Computed values

| Formula | Space group | Functional | Remark | Onset of direct absorption at 1 per μm [eV] | Calculated onset above band gap [eV] | Onset of direct absorption at 10 per μm [eV] | Direct absorption at 589 nm [per μm] | Efficiency of an ideal solar cell 0.5 μm thick by direct absorption [%] |
|---|---|---|---|---|---|---|---|---|
| CsTbBeSe₃ | Cmcm, #63 | r2SCAN+rVV10 shifted to the HSE06 gap | 4f levels left out | 2.98 | 0.11 | 3.61 | 0.00 | 4.5 |
| C₅H₅AgO₄ | C2/c, #15 | r2SCAN+rVV10 shifted to the HSE06 gap | - | 4.92 | 0.53 | 5.00 | 0.00 | 0.0 |
| RbCrO3Cl | P21/c | r2SCAN shifted to the HSE06 gap | - | 4.40 | 0.01 | 4.48 | 0.00 | 0.0 |
| K₂Ag₂HgCl₆ | C2/m, #12 | r2SCAN+rVV10 shifted to the HSE06 gap | - | 3.63 | 0.38 | 3.88 | 0.00 | 0.8 |
| Ge₂Ta₂O₈(SO₄) | Cc, #9 | r2SCAN shifted to the HSE06 gap | - | 6.02 | 0.12 | 6.39 | 0.00 | 0.0 |
| KNaNp₂Br₈ | P1̄, #2 | r2SCAN+rVV10 shifted to the HSE06 gap | - | 3.29 | 0.11 | 3.67 | 0.00 | 2.2 |
| magnesium metaphosphate | C2/c, #15 | r2SCAN shifted to the HSE06 gap | - | 8.38 | 0.63 | 9.68 | 0.00 | 0.0 |
| BaMn₂F₆ | P3̄1m, #162 | r2SCAN+U shifted to the HSE06 gap | - | 6.07 | 1.47 | 8.66 | 0.00 | 0.0 |
| Cs₂Sm₂ZrS₆ | C2/m, #12 | r2SCAN+rVV10 shifted to the HSE06 gap | 4f levels left out | 3.38 | 0.57 | 3.55 | 0.00 | 1.7 |
| Cs₃CdCl₅ | I4/mcm, #140 | r2SCAN+rVV10 shifted to the HSE06 gap | - | 5.16 | 0.18 | 6.43 | 0.00 | 0.0 |
| C₁₂H₂₄MgO₂ | P1̄, #2 | r2SCAN+rVV10 shifted to the HSE06 gap | - | 4.73 | 0.05 | 6.21 | 0.00 | 0.0 |
| Li₂P₂S₆ | C2/m, #12 | r2SCAN shifted to the HSE06 gap | - | 3.29 | 0.42 | 3.45 | 0.00 | 2.0 |